DFT results

[HSE03] In₃AsSb₂ (Imm2), (100) facet, 9.2-Å-thick slab: conduction band minimum below the vacuum level = 3.80 eV
[RPBE] Cu3In2AlO6 (C2/m), (100) surface, 15.2 Å film: conduction band minimum below the vacuum level = 4.23 eV
[HSE06@PBE] GaAl2PAs2 (P3m1), (11-20) surface, 5.9 Å film: conduction band minimum below the vacuum level = 4.81 eV
[HSE06@PBE] ordered Mg₀.₅Zn₀.₅O (P3m1), (11-20) facet, 4.9-Å-thick slab: conduction band minimum below the vacuum level = 3.14 eV
[GGA-PBEsol] Bi2O2S (I4/mmm), (101) surface, 7.3 Å film: conduction band minimum below the vacuum level = 2.95 eV
[WC] ordered GaAs₀.₂Sb₀.₈ (Imm2), (100) facet, 8.7-Å-thick slab: conduction band minimum below the vacuum level = 3.87 eV
[WC] H₅As₃O₁₀ (P-1), two-dimensional (2D) nanosheet, 2-layer slab: conduction band minimum below the vacuum level = 4.21 eV
[r²SCAN] Cs4PBr (R-3m), (11-20) surface, 9.4 Å film: conduction band minimum below the vacuum level = 1.53 eV
[GGA-PBEsol] CuP2 (P21/c), (001) surface, 13.9 Å film: conduction band minimum below the vacuum level = 5.18 eV
[GGA-PBEsol] ScZn₂Te₃H (P-6m2), (11-20) facet, 9.7-Å-thick slab: conduction band minimum below the vacuum level = 4.33 eV
[LAK] B3 AlSb, (110) facet, 19.6-Å-thick slab: conduction band minimum below the vacuum level = 4.00 eV; vs measured: electron affinity 3.6 eV (single crystal, (110) face, 300 K)
[GGA-PBEsol] scotlandite (PbSO₃), (010) facet, 8.0-Å-thick slab: conduction band minimum below the vacuum level = 3.47 eV